Simulation summary

formula & system & theory & remark & result \\
\hline
reaction Ru(dmpd)2* → Ru(dmpd)* + dmpd* on Ru(10-11) & dmpd: 2,4-dimethylpentadienyl & rev-vdW-DF2 & this method puts whole depositions too far uphill & ΔrE for separately adsorbed species -4.43 eV \\
Si(100) (2×1) reconstructed surface with every dimer atom capped by one H & methoxo(methyl)bis(methylcyclopentadienyl)hafnium adsorbed, 1.18 nm² cell & transition-state theory on rev-vdW-DF2//r²SCAN+rVV10 & not checked against measurements & log10 of the molecular desorption rate constant in s⁻¹ at 150 °C 12.1 \\
free-standing (11-20) film of 8 cation layers cut from hexagonal (P-3m1) La2O3 & indexed on a 3.9 × 3.9 × 6.1 Å cell, bare & PBEsol on r²SCAN+rVV10 geometries & not checked against measurements & γ_surf (mean of both faces) 1.1 J/m^2; energy relative to the bulk hexagonal (P-3m1) phase 346.0 meV per cation; absolute vacuum-level difference between the two surfaces 0.01 eV \\
SiF₃I(a) → SiF₃(a) + I(a) on the Si-terminated (112) face of the tetragonal polymorph of MoSi₂ & - & harmonic transition-state theory on rev-vdW-DF2 & this method missed its lab check on barriers & log10 k_fwd (s⁻¹) at 200 °C 9.0; log10 k_fwd (s⁻¹) at 300 °C 9.6; log10 k_fwd (s⁻¹) at 400 °C 10.0; lg(k_rev/s⁻¹) at 300 °C, site-normalised, unit coverages -2.7; reactive sticking coefficient at 300 °C (log10) -3.7 \\
gaseous MgCl(OEt) & name: chloro(ethoxo)magnesium & B2GP-PLYP-D3(BJ)//ωB97X-D3(BJ) & not checked against measurements & vertical ionisation energy (VIE) 9.91 eV; adiabatic ionization energy 9.39 eV; EA_vert 0.17 eV; adiabatic EA 0.70 eV; VDE of the anion 1.62 eV \\
clean (1̄11)-oriented slab of monoclinic ZrO₂ & etch step SF6(g) → F (on 1 Zr) + F (on 2 Zr) + SF4 (on 1 Zr), where the SF4 is held only through its F, with no bond from its S to the surface (SF6 breaking its S-F bond), 1.33 nm² cell & transition-state theory on r²SCAN+rVV10 & not checked against measurements; its electronic state is in doubt; the path was followed in a higher electronic state & log10(rate/s⁻¹) per free site, from the gas at 1 Torr and 25 °C -14.4; log10(rate/s⁻¹) per free site, from the gas at 1 Torr and 250 °C -6.4; log10(rate/s⁻¹) per free site, from the gas at 1 Torr and 600 °C -1.8; log10 of the first-order rate constant in s⁻¹ for reaction of the adsorbed reactant at 25 °C -10.6; log10 of the first-order rate constant in s⁻¹ for reaction of the adsorbed reactant at 250 °C 0.1; log10 of the first-order rate constant in s⁻¹ for reaction of the adsorbed reactant at 600 °C 5.9 \\
zinc oxide & interstitial hydrogen atom, in the lowest form on its migration path & HSE06 & a rival form or path lies close; not checked against measurements & min eig(Pij), elastic dipole tensor, q = +1, EF − E_VBM = 0 (positive for expansion) 8.2 eV; intermediate principal double-force moment of the defect (elastic dipole, positive = expansive), charge +1, Fermi level at the top of the valence band 8.5 eV; P_max(q = +1, EF = E_VBM), largest eigenvalue of the elastic dipole tensor (positive = expansion) 8.5 eV \\
amorphous InGaZnO4 (cooled at 3 K/ps) & Zn atom (bonded to 4 O at 1.88 to 2.02 Å), defect-free, quenched sample 4 & r2SCAN & such values missed their lab check; a learned potential made the glass & ⁶⁷Zn quadrupolar coupling constant C_Q -19.4 MHz; asymmetry parameter of the nuclear quadrupole interaction 0.55 \\
amorphous In-Ga oxide (In:Ga = 2:1) & O atom (neighbours Ga at 1.86 Å (which has 4 O), Ga at 1.88 Å (4 O), In at 2.08 Å (5 O); 1.87 Å from the defect) at an O vacancy (charge +2; the missing O was bonded to 3 In and 1 Ga; nearest metals Ga at 2.1 Å, In at 2.4 Å, In at 2.6 Å, Ga at 3.2 Å and In at 3.3 Å) & LAK ΔSCF on r²SCAN geometries & not checked against measurements; a learned potential made the glass; without the cell's charged background, about 0.2 eV higher per unit of positive charge & O 1s core-level binding energy shift relative to the O average in the defect-free film 0.92 eV \\
gas-phase reaction AlH2(NEtMe) → AlH2(NHMe) + C2H4 & - & transition-state theory on ωB97M(2)//PBE0-D3(BJ) & not checked against measurements & log10 of the HPL rate constant k∞ in s⁻¹ at 200 °C -21.5; log10 of the HPL rate constant k∞ in s⁻¹ at 300 °C -15.4; log10 of the HPL rate constant k∞ in s⁻¹ at 400 °C -11.1 \\
wurtzite ZnO co-doped with Li (16.7% of cation sites) and Al (16.7% of cation sites) & stress-free, one quasi-random Zn32Li8Al8O48 cell & LDA & not checked against measurements & ε11^S (static, ⊥ c) 8.75; static dielectric constant along c at fixed strain 9.45 \\
a-MgAl₂O₄ & reaction Al-O + H2O → Al-OH + H-O of one molecule with one Al-O bond, at one 1.84 Å bond picked for a low transition state, with the attacked Al bonded to 5 O, and the leaving O to 2 Al and 1 Mg at angles of 94° and 141° to the bond & r²SCAN on r²SCAN+rVV10 geometries & barely checked against measurements; a learned potential made the glass; other bonds change too; probably about 0.2 eV too low, to judge by coupled cluster on molecules; the search is unsure in glasses with a metal; leaves out any barrier to the bond's final parting & energy of the transition state with respect to the separated reactants (free molecule and glass) 0.08 eV \\